Crystal	Symmetry	Case	Method	Remark	Result
Tm-Cu-Pb compound Tm₂Cu₂Pb	Cmmm	-	r²SCAN	4f moments left out	net magnetic moment μ 0.0 Bohr magnetons per atom
Ba₂Zr₇O₁₆ (barium zirconium oxide)	R3̄	-	HSE	-	calculated minimum vertical gap between the valence and conduction bands 5.67 eV
Ti₆Ge₅ (titanium germanide)	Ibam	(0 0 1) slab	GGA-PBEsol	-	work function φ 3.6 eV
yttrium dichloride	R3m	-	r2SCAN+D4	-	modulus of rigidity 14 GPa; Young modulus 35 GPa
Y-Sc-Zn compound YScZn	P4/nmm	-	r²SCAN	-	calculated density 4.70 g/cm3; formation energy ΔE_cp relative to the most competing phases 37 meV atom⁻¹; cohesive energy 3.45 eV atom⁻¹; DOS at E_F 0.76 per eV per atom
MoIr5	Cmmm	-	r²SCAN	-	cell volume per atom 14 Å3/atom
Hf₅ZrN₆ (hafnium zirconium nitride)	P3m1	(101̄0) slab	the study of adsorption in HSE06 (starting from r2SCAN's structures)	-	HSE06 ΔE_ads(N) -0.96 eV
MnNb2O6	Pbcn	(311) surface	r²SCAN	-	γ_surf 1.0 J/m²